[hybrid DFT (HSE06)] ZrO2 (zirconium dioxide) (Pca21), iridium-on-zirconium substitution, with the pure elements as reservoirs (remark: a hybrid suits this metal reservoir poorly; not checked against measurements): defect formation enthalpy with the Fermi energy at midgap = 9.80 eV, equilibrium charge state for a mid-gap Fermi level = -1 e, formation energy at the VBM for charge state +3 = 6.90 eV, formation energy at the VBM for charge state +2 = 6.93 eV, formation energy at the VBM for charge state +1 = 8.08 eV, formation energy at the VBM for charge state 0 = 9.93 eV
[hybrid DFT (HSE06)] sphalerite zinc telluride, zirconium-on-zinc substitution, with the pure elements as reservoirs (remark: a hybrid suits this metal reservoir poorly; not checked against measurements): defect formation enthalpy with the Fermi energy at midgap = 1.15 eV, equilibrium charge state for a mid-gap Fermi level = 1 e, formation energy at the VBM for charge state +2 = -0.62 eV, formation energy at the VBM for charge state +1 = -0.01 eV, formation energy at the VBM for charge state 0 = 1.36 eV, formation energy at the VBM for charge state -1 = 3.40 eV
[rev-vdW-DF2 with HSE06 band edges] zinc-blende CdS (F-43m), P on S's site, with the pure elements as reservoirs (remark: not checked against measurements): defect formation enthalpy with the Fermi energy at midgap = 2.34 eV, equilibrium charge state for a mid-gap Fermi level = -1 e
[hybrid DFT (HSE06)] 3C-silicon carbide (F-43m), sodium-on-carbon substitution, with the pure elements as reservoirs (remark: not checked against measurements): defect formation enthalpy with the Fermi energy at midgap = 8.16 eV, equilibrium charge state for a mid-gap Fermi level = 3 e, formation energy at the VBM for charge state +3 = 4.82 eV, formation energy at the VBM for charge state +2 = 5.94 eV, formation energy at the VBM for charge state 0 = 9.39 eV